First-principles data

Q: What does DFT-HSE06 give for Rb₂Si₃Te₅ (C2/m, No. 12)?
A: The V/N is 35.3 Å3/atom.